First-principles data

At the r2SCAN level, the hydrogen–silicon complex (H_i–Si_C) in 4H-CSi (4H polytype, charge -1, Cs symmetry, local vibrational mode: the highest of 3, mainly a stretch of Si-H) shows a harmonic frequency shift on replacing the defect's hydrogen with deuterium of -547.6 cm^-1 and a ν(H)/ν(D) (harmonic, H → D at the defect) of 1.396. At the r2SCAN level, the nitrogen–bismuth complex (NSi–BiSi) in diamond cubic Si (charge 0, C3v symmetry, local vibrational mode: the only one, 2-fold degenerate) shows a harmonic ¹⁴N → ¹⁵N isotope shift for the defect N atom of -17.4 cm^-1.